Formula & Space group & Case & Method & Result \\
\hline
Tc$_2$B$_2$C & P6$_3$/mmc & - & DFT-LDA & absorption length at 30.4 nm (TDDFT) 19.5 nm; absorption length at 58.4 nm (TDDFT) 5.2 nm; 30.4 nm reflectivity calculated with time-dependent DFT 0.68 %; 58.4 nm reflectivity calculated with time-dependent DFT 39.5 % \\
AuRhS$_2$ & R-3m & - & r²SCAN & net magnetization 0.00 μ_B/atom \\
AuAlSiSe4 & I-4 & - & HSE & theoretical direct band gap 2.55 eV; theoretical band gap including spin-orbit coupling 2.19 eV \\
TeBr$_2$Cl$_2$ & P2/c & gap: G0W0, wavelength: 589, thickness: 500 & r²SCAN+rVV10 with independent particles and G0W0's gap, at 589 nm & real part of the refractive index at 589 nm (provided the direct gap exceeds the photon energy) 2.31; birefringence Δn at 589 nm for a photon energy below the direct gap 0.303 \\
TlBO$_3$ & R-3c & - & r²SCAN & E$_f$ -1.70 eV/atom \\
tetragonal BaNi2As2 & I4/mmm & - & r²SCAN+rVV10 & net magnetization 0.00 μ_B/atom \\
Ba$_2$N & R-3m & - & phonons alone in r²SCAN, at 300 K & electron λ$_{mfp}$ (300 K, r2SCAN) 7.1 nm \\
PdBe & P2$_1$3 & - & r²SCAN & E$_f$ -0.46 eV/atom \\